DFT results

La$_3$Mg$_4$Lu [P4/mmm, #123], biaxial ε$_∥$ = +1.5%, (001) plane by r²SCAN => lattice constant a 3.943 Å, lattice constant c 15.56 Å, density 4.728 g/cm³, mean distance to the nearest neighbour 3.373 Å, shortest distance from La to its first shell of neighbours 3.433 Å, longest distance from La to its first shell of neighbours 4.014 Å
NaSbS$_2$ (sodium antimony disulfide) [C2/m, #12], biaxial ε$_∥$ = -1.5%, (001) plane by r²SCAN => lattice constant a 12.52 Å, lattice constant b 5.466 Å, lattice constant c 5.875 Å, density 3.809 g/cm³, mean distance to the nearest neighbour 2.580 Å, shortest distance from Sb to its first shell of neighbours 2.437 Å [lab value: unstrained NaSbS2 (β, NaCl type, high-temperature modification, Fm-3m): density 3.6 g/cm³ (X-ray density)]
MnPt$_7$ [Cmmm, #65], biaxial ε$_∥$ = +0.75%, (001) plane by mBEEF => calculated band gap 0.00 eV
NdScOS2 [P4/nmm] by HSE => calculated band gap 0.00 eV